Computed values

crystal & space group & case & method & remark & result & measured \\
\hline
Zr$_2$Ba$_2$N$_3$F$_3$ & P4mm, no. 99 & - & revTPSS & doubtful: the k-mesh, or the interpolation on it, may be too coarse & density of electronic states g(E) within roughly 0.2 eV on either side of the Fermi level 0.132 states/eV per atom & - \\
PbMn$_6$GeC$_2$ & P4/mmm, no. 123 & - & DFT (r2SCAN) & - & largest single-site spin moment (m$_{max}$) 3.241 μ_B & - \\
NbTiN$_2$ & P$\bar{6}$m2, no. 187 & - & DFT-PBEsol & - & average volume per atom 10.1 Å³ per atom & - \\
PbAs$_2$Se$_2$Te$_2$ & R$\bar{3}$m, no. 166 & - & rVV10 & - & average volume per atom 28.5 Å³ per atom & - \\
BeSeO4 & I-4 & - & DFT-PBEsol & - & D$_{calc}$ 3.214 g/cm^3; mean nearest-neighbour (NN) spacing 1.634 Å; unit-cell parameter a 4.703 Å; c-axis lattice parameter 7.099 Å & - \\
Ni$_3$Sb & P6$_3$/mmc, no. 194 & - & DFT (r2SCAN) & - & density of electronic states g(E) within roughly 0.2 eV on either side of the Fermi level 0.739 states/eV per atom & - \\
Hf3TiN4 & P21/m & - & DFT-PBEsol & - & density of electronic states g(E) within roughly 0.4 eV on either side of the Fermi level 0.327 states/eV per atom & - \\
Ti$_3$Se$_5$S & - & 2D sheet & DFT-PBE & - & work function Φ 5.38 eV & - \\
InAlO3 & R3c & - & WC & - & m$_e$* 0.27 mₑ & - \\
Zn$_6$B$_2$C$_3$O$_3$ & Pmm2, no. 25 & - & DFT (LDA) & - & average volume per atom 11.0 Å³ per atom & - \\
cubic strontium titanate & Pm$\bar{3}$m, no. 221 & (001) biaxial strain, ε = +1.5% & DFT-PBEsol & - & lowest optical phonon frequency at Γ (imaginary shown as negative) -163.6 1/cm; average ε$_∞$ 6.396 & unstrained SrTiO3 (Pm-3m): electronic permittivity 6.2 (from n squared) \\
GeC & P63mc & on the lattice of SiC & GW (G0W0 from PBEsol) & - & calculated band gap 3.13 eV & - \\